r²SCAN ΔSCF on r²SCAN+rVV10 geometries run on α-cristobalite SiO₂(101) surface with 4.9 single silanol groups per nm², surface O atom (bonded to H and Si, and to Mo of the adsorbate; donating an H bond to O; 0.3 Å below the adsorbate-free surface's top heavy atom) beside intact adsorbed MoCl5, surface coverage 0.61 nm⁻² (remark: its lab check passed, but had no case like this) finished: O 1s core ionization energy (relative to the vacuum level of the surface with no adsorbate, calibrated using one experimental peak) = 539.22 eV, O 1s BE shift from the substrate signal = 1.25 eV, initial-state component of the O 1s binding energy shift with respect to the substrate line = 1.44 eV, O 1s XPS shift due to final-state effects, measured from the substrate's own peak = -0.19 eV
ωB97M-V//ωB97X-D3(BJ) run on gas-phase dissociative electron attachment e⁻ + Se(NEtMe)2 → Se(NEtMe)⁻ + NEtMe (remark: not checked against measurements) finished: reaction threshold energy from thermochemistry at 0 K = 0.30 eV
r²SCAN+rVV10 run on Sb₂Te₃ [No. 166], tetradymite structure, shear strain on (0001) toward [21̄1̄0] with the other five stress components relaxed finished: gap between the layers (at 5.2% shear strain) = 3.089 Å, gap between the layers (at 5.7% shear strain) = 3.095 Å, gap between the layers (at 6.1% shear strain) = 3.114 Å, gap between the layers (at 7% shear strain) = 3.167 Å
scalar-relativistic r²SCAN run on isolated neutral Os–Tl atom pair, lowest potential curve found, separated-atom asymptote set to zero (remark: not checked against measurements) finished: V(r = 0.45 Å) = 8064.4 eV, V(r = 0.5 Å) = 5593.3 eV, V(r = 0.6 Å) = 2893.7 eV, V(r = 0.7 Å) = 1614.3 eV, V(r = 0.8 Å) = 940.2 eV, V(r = 0.9 Å) = 566.3 eV
HSE06 ΔSCF on r²SCAN geometries run on a-Ga-Zn-O (cation ratio Ga:Zn = 1:5), Zn atom (neighbours O at 1.92, 1.95 and 1.96 Å; H at 1.57 Å; nearest metal Zn at 2.93 Å; 1.57 Å from the defect) at interstitial H (charge -1; as H on metal; nearest metals Zn at 1.6 Å, Zn at 1.7 Å, Zn at 2.8 Å, Zn at 3.1 Å and Zn at 3.2 Å) (remark: not checked against measurements; a learned potential made the glass; usually not the lowest form at this charge; includes a lasting rearrangement of the glass; without the cell's charged background, about 0.2 eV higher per unit of positive charge) finished: Zn 2p XPS binding energy shift vs. the mean over Zn atoms in the defect-free film = -0.42 eV
ωB97X-D3(BJ) run on insertion reaction BBr₃ + GeH₂ → BBr₂GeH₂Br in the gas phase finished: first reactant's reacting B–Br bond length = 1.89 Å, B–Br Mayer bond order in the first reactant (reacting bond) = 1.38, Hirshfeld stockholder charge of the first reactant's boron atom = 0.09 e
HISS run on an O vacancy near the interface of SiO2 on the polar faces of Al0.25Ga0.75N, 3.0 Å into the amorphous SiO2 from interface 1, the metal face, (0001), of Al0.25Ga0.75N against SiO2, total charge +1, reaction: Si-H-Si → Si-Si + H on a nearby anion (remark: one path at one site in one model; not checked against measurements) finished: ΔE‡ (forward) = 2.14 eV, reverse energy barrier = 1.68 eV, energy of reaction (final minus initial state) = 0.46 eV
DFT (r2SCAN) run on wurtzite GaN [P63mc], Li on Ga's site next to Sn on Ga's site, charge -1, atom: N with 2 Ga at 1.90 Å, 1 Sn at 1.99 Å and 1 Li at 2.05 Å, 2.0 Å from the defect finished: N Bader charge q (ground state) = -1.61 e, change in N Bader charge relative to the perfect crystal = 0.00 e